[SOGGA] SrTiF6 in R-3m, -1.5% biaxial strain in the (0001) plane: E_strain = 3.373 meV atom⁻¹, mean biaxial stress (tension positive) = -2.331 GPa
[DFT (PBEsol)] molybdenum dinitride in P-6m2, +2.25% (0001) biaxial strain, out-of-plane dimension fixed: E_strain = 20.46 meV atom⁻¹, mean biaxial stress (tension positive) = 15.04 GPa
[DFT (PBEsol)] magnesium germanium phosphide in P-4m2, [100] axis strained by -1.5%, remaining dimensions unchanged: E_strain = 2.011 meV atom⁻¹, uniaxial stress (tension positive) = -1.976 GPa
[PET-MAD-S 1.6 (machine-learned potential)] InCuAg in I4mm, biaxially strained by -1.5% in the (100) plane: E_strain = 0.976 meV atom⁻¹, mean biaxial stress (tension positive) = -0.517 GPa